Computed values

The (110) surface of ordered Zr0.5Ti0.5Si in No. 31 (9.7 Å slab) was studied in DFT (PBEsol), where its density of states within about 0.2 eV of the Fermi energy equals 0.557 states/eV per atom.
Within DFT-LDA, the (001) surface of HfCuGe in No. 139 (6.7 Å slab) is found to have a density of states within about 0.2 eV of the Fermi energy of 0.373 states/eV per atom.
Within DFT-LDA, CoPtGeSi in No. 4 is found to have a density of states within about 0.2 eV of the Fermi energy of 0.504 states/eV per atom.
Within DFT (PBEsol), the (111) surface of L12 TiCo3 in No. 221 (6.1 Å slab) is found to have a density of states within about 0.2 eV of the Fermi energy of 1.111 states/eV per atom, a spin polarization around the Fermi energy of -55.02 % and a maximum site-projected spin moment of 1.265 Bohr magnetons.
The (100) surface of MnP-type PdSi (5.5 Å slab) was studied in WC (remark: doubtful), where its density of states within about 0.2 eV of the Fermi energy equals 0.417 states/eV per atom.
Within DFT (PBE), the (100) surface of Ca2CuO2Cl2 in No. 139 (3.8 Å slab) is found to have a density of states within about 0.2 eV of the Fermi energy of 0.191 states/eV per atom.
Li2LuIn in No. 225 was studied in DFT (PBEsol), where its density of states within about 0.2 eV of the Fermi energy equals 0.224 states/eV per atom and its avg. Fermi velocity v_F equals 3.995 10⁵ m/s.
The (010) surface of GeSi4C in No. 8 (5.4 Å slab) was studied in DFT (PBEsol), where its density of states within about 0.2 eV of the Fermi energy equals 0.258 states/eV per atom.
TaSiAs in No. 129 was studied in r2SCAN+rVV10, where its density of states within about 0.2 eV of the Fermi energy equals 0.235 states/eV per atom.
The (110) surface of TiMoN in No. 74 (5.9 Å slab) was studied in DFT-LDA, where its density of states within about 0.2 eV of the Fermi energy equals 0.782 states/eV per atom.
The (11-20) surface of TaNbCN in No. 160 (6.3 Å slab) was studied in DFT (PBEsol), where its density of states within about 0.2 eV of the Fermi energy equals 0.555 states/eV per atom.
Within DFT (PBEsol), the (11-20) surface of Ag3Al4 in No. 160 (5.8 Å slab) is found to have a density of states within about 0.2 eV of the Fermi energy of 0.463 states/eV per atom.
The (001) surface of PtCo2Si6 in Immm (22.8 Å film) was studied in DFT (PBE), where its density of states within about 0.2 eV of the Fermi energy equals 0.343 states/eV per atom.
The (110) surface of CuPt in No. 123 (5.9 Å slab) was studied in DFT-LDA, where its density of states within about 0.2 eV of the Fermi energy equals 1.055 states/eV per atom.
The (11-20) surface of VMoN2 in P63/mmc (6.9 Å film) was studied in DFT (PBE), where its density of states within about 0.2 eV of the Fermi energy equals 0.594 states/eV per atom.
A sheet of VSnS4 in C2/m (2 layers) was studied in DFT-LDA, where its density of states within about 0.2 eV of the Fermi energy equals 0.405 states/eV per atom, its spin polarization around the Fermi energy equals 58.66 % and its maximum site-projected spin moment equals 0.842 Bohr magnetons.